Computed values

Within r²SCAN+rVV10 for the defects, against the other code's G0W0 band edges, ilmenite-type TiSnO3 (R-3) is found to have a p-type doping limit above G0W0's valence-band top of 0.73 eV and a n-type doping limit below G0W0's conduction-band bottom of 0.35 eV.
LiNbO3-type ZnSnO3 (R3c) was studied in r²SCAN for the defects, against the other code's G0W0 band edges, where its p-type doping limit above G0W0's valence-band top equals 2.23 eV and its n-type doping limit below G0W0's conduction-band bottom equals -0.80 eV.
rhombohedral MgIn2N2 (R-3m) was studied in r²SCAN for the defects, against the other code's G0W0 band edges, where its p-type doping limit above G0W0's valence-band top equals 0.51 eV and its n-type doping limit below G0W0's conduction-band bottom equals -0.75 eV.
NaGaSi2O6 (C2/c) was studied in r²SCAN for the defects, against the other code's G0W0 band edges, where its p-type doping limit above G0W0's valence-band top equals 2.44 eV and its n-type doping limit below G0W0's conduction-band bottom equals 1.53 eV.
Within r²SCAN for the defects, against the other code's G0W0 band edges, cubic Ca6SnO8 (Fm-3m) is found to have a p-type doping limit above G0W0's valence-band top of 2.60 eV and a n-type doping limit below G0W0's conduction-band bottom of 0.64 eV.